Calculated properties

1. Si₆Ta₂Zr in C222: r2SCAN bulk modulus 174 GPa
2. IrZn₆ in Cmmm: r2SCAN bulk modulus 119 GPa
3. AlMo₃Si₅ in I4mm, no spin: r2SCAN bulk modulus 207 GPa
4. CoGa₃GeY in I4mm: r2SCAN bulk modulus 97 GPa
5. AlPd₆Sc in Fm-3m: r2SCAN bulk modulus 171 GPa
6. Al₃CsF₁₀ in Immm: r2SCAN+rVV10 bulk modulus 59 GPa
7. Bi₆Cr₂O₁₅ in Ccc2: r2SCAN+rVV10 bulk modulus 44 GPa
8. half-Heusler PdSbSc in F-43m: r2SCAN+rVV10 bulk modulus 113 GPa
9. Li₂MgO₂ in P-3m1: r2SCAN bulk modulus 117 GPa
10. TmAu3 in Pmma: PBE bulk modulus 111 GPa
11. As₄Mo₅ in I4/m: r2SCAN bulk modulus 161 GPa
12. spinel CdSe₄Y₂: r2SCAN+rVV10 bulk modulus 60 GPa
13. C₅HfTa₄ in I4/m: r2SCAN bulk modulus 322 GPa
14. BMo₃ in P6₃22: r2SCAN bulk modulus 261 GPa
15. CaBe2Ge2-type Ni₂P₂Th: r2SCAN bulk modulus 167 GPa
16. WNiBe in Cmcm: r2SCAN bulk modulus 261 GPa